DFT results

## Ru3Ti2Al (P-3m1)
r²SCAN results
E_form: -0.87 eV atom⁻¹

## AlGa3AsSb3 (Pmm2)
r²SCAN results
E_form: -0.29 eV atom⁻¹

## YInSe2 (R3m)
r²SCAN results
E_form: -1.50 eV atom⁻¹

## ScNiGa5 (P4/mmm)
MS2 results
E_form: -0.50 eV atom⁻¹

## Ni3S (Cmcm)
BEEF-vdW results
E_form: -0.14 eV atom⁻¹

## TlRbSe (R3m)
MACE-MPA-0 (machine-learned potential) results
E_form: -0.75 eV atom⁻¹

## Be2Zn2STe3 (Pm)
PET-OMat-S (machine-learned potential) results
E_form: -0.50 eV atom⁻¹

## Mg10GdY (C2/m)
MACE-MPA-0 (machine-learned potential) results
E_form: -0.04 eV atom⁻¹

## Sn2GeSi7 (R3m)
r²SCAN results
E_form: 0.12 eV atom⁻¹

## TaAgTlKSe4 (I222)
r2SCAN+D3(BJ)-ATM results
E_form: -0.83 eV atom⁻¹

## B3 SrTe
r²SCAN results
E_form: -1.72 eV atom⁻¹

## GaSiO3 (P-31m)
PBEsol results
E_form: -2.15 eV atom⁻¹

## Pb3GeS4 (R-3m)
r²SCAN results
E_form: -0.53 eV atom⁻¹

## Ag4NiAu (P4/mmm)
HSE06 results
E_form: 0.11 eV atom⁻¹

## Sn3TiC4 (R3m)
revTPSS results
remark: doubtful: it includes the strain energy of another functional's geometry
E_form: 0.49 eV atom⁻¹

## InKO2 (P63/mmc)
AM05 results
remark: doubtful: it includes the strain energy of another functional's geometry
E_form: -1.53 eV atom⁻¹

## ZnHgMg2Te4 (I-42m)
r2SCAN+rVV10 results
remark: doubtful: it includes the strain energy of another functional's geometry
E_form: -0.67 eV atom⁻¹

## GaRbAsH (P3m1)
PBEsol results
E_form: -0.38 eV atom⁻¹

## ZnCu2Sc3 (P4/mmm)
HSE06 results
E_form: -0.32 eV atom⁻¹

## Ga2AuZr (P4/mmm)
LAK results
E_form: -0.49 eV atom⁻¹

## Sr2ZnAsBi (P21/m)
PBEsol results
E_form: -0.81 eV atom⁻¹

## Pd6Mg4SbAs (C2/m)
optB88-vdW results
remark: doubtful: it includes the strain energy of another functional's geometry
E_form: -0.62 eV atom⁻¹

## La3CSn (Pm-3m)
HSE06 results
remark: doubtful: it includes the strain energy of another functional's geometry
E_form: -0.59 eV atom⁻¹

## Hf3Si4C7 (R3m)
optB88-vdW results
remark: doubtful: it includes the strain energy of another functional's geometry
E_form: -0.20 eV atom⁻¹

## Sn2SiGe2 (R3m)
PBEsol results
E_form: 0.11 eV atom⁻¹

## TiNiCuAl (F-43m)
HSE06 results
remark: doubtful: it includes the strain energy of another functional's geometry
E_form: -0.50 eV atom⁻¹

## GaIn3AsSb3 (R3m)
MS0 results
E_form: -0.14 eV atom⁻¹

## CaSrBaF6 (Imm2)
AM05 results
remark: doubtful: it includes the strain energy of another functional's geometry
E_form: -3.85 eV atom⁻¹

## Sn2AsI (R-3m)
PBEsol results
E_form: -0.28 eV atom⁻¹

## GaZrSc2 (P4/mmm)
HSE06 results
E_form: -0.35 eV atom⁻¹

## HfCdN2 (I-42d)
MACE-MPA-0+D3(BJ) (machine-learned potential) results
E_form: -0.86 eV atom⁻¹

## HgSn2MgTe4 (P2/m)
rVV10 results
remark: doubtful: it includes the strain energy of another functional's geometry
E_form: -0.30 eV atom⁻¹